## YScNi (P4/mbm)
r2SCAN results
ΔEf: -0.2 eV per atom